Simulation summary

Ba3In2Te4 (P-3m1) was studied in r2SCAN+rVV10, where its shear modulus equals 18 GPa and its Young's modulus equals 45 GPa.